Simulation summary

crystal & space group & method & result \\
\hline
Zn(H$_{2}$PO$_{2}$)$_{2}$·H$_{2}$O & P2$_{1}$/c & HSE06 & calculated lowest direct bandgap 6.81 eV; calculated E$_{g}$ (with SOC) 6.75 eV \\
orthorhombic ThH₂S & Pmmn & r²SCAN & calculated lowest direct bandgap 2.30 eV; calculated E$_{g}$ (with SOC) 2.23 eV \\
KSrBiCl$_{6}$ (potassium strontium bismuth chloride) & P-31c & r2SCAN+rVV10 & calculated lowest direct bandgap 4.73 eV; calculated E$_{g}$ (with SOC) 3.54 eV \\
Sr4GeN4 & P21/c & r²SCAN & calculated lowest direct bandgap 1.26 eV \\